N_O near the a-SiO2/a-InGaZnO4 interface, z = 0.8 Å into a-InGaZnO4 (z = 0 at interface 1), bonding neighbors: 1 Ga, 1 In, 1 Si by HSE06 (remark: one site in one model; a metastable level; the glass itself may hold the carrier; this method missed its lab check) -> optical (vertical) transition level ε_opt(0→-1) with respect to the valence band maximum of amorphous InGaZnO4 3.47 eV, E_relax after vertical transition (0 → -1) 1.29 eV, optical (vertical) transition level ε_opt(-1→0) with respect to the valence band maximum of amorphous InGaZnO4 0.90 eV, E_relax after vertical transition (-1 → 0) 1.28 eV, configuration-coordinate difference ΔQ between the 0 and -1 charge states 4.1 amu^½ Å